Calculated properties

According to DFT-HSE06, the Sr$_{\mathrm{In}}$ defect in ordered In$_{0.25}$Al$_{0.75}$P (#215) (an ordered alloy) has a distance from the Sr atom to its nearest neighbour, P (charge +3) of 2.92 Å, a displacement of the Sr atom from the lattice site (charge +3) of 0.85 Å, a distance from the Sr atom to its nearest neighbour, P (charge +2) of 2.88 Å, a displacement of the Sr atom from the lattice site (charge +2) of 0.76 Å, a distance from the Sr atom to its nearest neighbour, P (charge 0) of 2.80 Å and a displacement of the Sr atom from the lattice site (charge 0) of 0.36 Å.